Calculated properties

formula; symmetry; system; theory; remark; calculated widest gap near the Fermi level [eV]; calculated gap between filled and empty levels [eV]
MgHgSn2P4; I-4; Se substituting for P, 1 in 16; GGA-PBEsol; -; 0.421; 0.000
inverse spinel Mg2TiO4; Imma; N substituting for O (next to 3 Mg and 1 Ti), 1 in 16; B3LYP; doubtful: the run may have ended in a false, metastable or unconverged electronic or spin state; 1.675; 0.000